scalar-relativistic CCSD(T) predicts that a single gas-phase pair of neutral Ti and Se atoms (lowest electronic state found, relative to the separate atoms) (remark: not checked against measurements; less sure, as one determinant describes the pair poorly) has an interaction energy (1.1 Å apart) of 73.14 eV.
scalar-relativistic ωB97M-V gives a single gas-phase pair of neutral Be and Ru atoms (lowest electronic state found, relative to the separate atoms) (remark: not checked against measurements) an interaction energy (0.125 Å apart) of 8158.0 eV, an interaction energy (0.15 Å apart) of 5899.5 eV, an interaction energy (0.2 Å apart) of 3461.0 eV, an interaction energy (0.25 Å apart) of 2244.5 eV, an interaction energy (0.3 Å apart) of 1509.9 eV and an interaction energy (0.35 Å apart) of 1034.5 eV.
scalar-relativistic ωB97M-V predicts that a single gas-phase pair of neutral H and Xe atoms (lowest electronic state found, relative to the separate atoms) (remark: not checked against measurements) has an interaction energy (2 Å apart) of 0.698 eV, an interaction energy (2.2 Å apart) of 0.429 eV, an interaction energy (2.4 Å apart) of 0.269 eV, an interaction energy (2.6 Å apart) of 0.171 eV and an interaction energy (2.8 Å apart) of 0.110 eV.
scalar-relativistic r²SCAN gives a single gas-phase pair of neutral P and Y atoms (lowest electronic state found, relative to the separate atoms) (remark: not checked against measurements) an interaction energy (0.2 Å apart) of 10788.5 eV, an interaction energy (0.25 Å apart) of 6617.6 eV, an interaction energy (0.3 Å apart) of 4312.8 eV, an interaction energy (0.35 Å apart) of 2972.9 eV, an interaction energy (0.4 Å apart) of 2145.1 eV and an interaction energy (0.45 Å apart) of 1577.4 eV.
scalar-relativistic CCSD(T) gives a single gas-phase pair of neutral I and Os atoms (lowest electronic state found, relative to the separate atoms) (remark: not checked against measurements; lacks spin-orbit coupling, which matters here) an interaction energy (1.2 Å apart) of 137.8 eV, an interaction energy (1.3 Å apart) of 90.13 eV, an interaction energy (1.4 Å apart) of 58.35 eV, an interaction energy (1.5 Å apart) of 37.30 eV, an interaction energy (1.6 Å apart) of 23.50 eV and an interaction energy (1.8 Å apart) of 7.890 eV.
scalar-relativistic CCSD(T) gives a single gas-phase pair of neutral As and Au atoms (lowest electronic state found, relative to the separate atoms) (remark: not checked against measurements) an interaction energy (0.5 Å apart) of 3108.8 eV, an interaction energy (0.6 Å apart) of 1630.3 eV, an interaction energy (0.7 Å apart) of 919.7 eV, an interaction energy (0.8 Å apart) of 551.5 eV, an interaction energy (0.9 Å apart) of 342.5 eV and an interaction energy (1 Å apart) of 214.9 eV.
scalar-relativistic ωB97M-V gives a single gas-phase pair of neutral He and Mo atoms (lowest electronic state found, relative to the separate atoms) (remark: not checked against measurements) an interaction energy (0.07 Å apart) of 9956.1 eV, an interaction energy (0.1 Å apart) of 5812.8 eV, an interaction energy (0.125 Å apart) of 4023.2 eV, an interaction energy (0.15 Å apart) of 2914.9 eV, an interaction energy (0.2 Å apart) of 1698.9 eV and an interaction energy (0.25 Å apart) of 1101.8 eV.
scalar-relativistic MP2 predicts that a single gas-phase pair of neutral Cu and Zr atoms (lowest electronic state found, relative to the separate atoms) (remark: not checked against measurements; less sure, as one determinant describes the pair poorly) has an interaction energy (1 Å apart) of 114.6 eV, an interaction energy (1.1 Å apart) of 71.31 eV, an interaction energy (1.2 Å apart) of 44.31 eV, an interaction energy (1.3 Å apart) of 27.37 eV, an interaction energy (1.4 Å apart) of 16.82 eV and an interaction energy (1.5 Å apart) of 10.20 eV.
scalar-relativistic CCSD(T) gives an isolated neutral Fe–Fe atom pair (lowest electronic state found, relative to the separate atoms) (remark: not checked against measurements) an interaction energy (1.2 Å apart) of 18.56 eV, an interaction energy (1.3 Å apart) of 10.63 eV, an interaction energy (1.4 Å apart) of 6.620 eV and an interaction energy (1.5 Å apart) of 3.845 eV.
scalar-relativistic MP2 gives a single gas-phase pair of neutral Li and Ta atoms (lowest electronic state found, relative to the separate atoms) (remark: not checked against measurements; lacks spin-orbit coupling, which matters here) an interaction energy (1.3 Å apart) of 7.825 eV, an interaction energy (1.4 Å apart) of 5.303 eV, an interaction energy (1.5 Å apart) of 3.723 eV, an interaction energy (1.6 Å apart) of 2.700 eV, an interaction energy (1.8 Å apart) of 1.301 eV and an interaction energy (2 Å apart) of 0.218 eV.
scalar-relativistic ωB97M-V predicts that an isolated pair of neutral C and F atoms (lowest electronic state found, relative to the separate atoms) (remark: not checked against measurements) has an interaction energy (0.25 Å apart) of 840.8 eV, an interaction energy (0.3 Å apart) of 584.7 eV, an interaction energy (0.35 Å apart) of 421.1 eV, an interaction energy (0.4 Å apart) of 301.5 eV, an interaction energy (0.45 Å apart) of 214.1 eV and an interaction energy (0.5 Å apart) of 150.8 eV.
scalar-relativistic LDA predicts that a single gas-phase pair of neutral Fe and Br atoms (lowest electronic state found, relative to the separate atoms) (remark: not checked against measurements) has an interaction energy (2 Å apart) of -3.911 eV.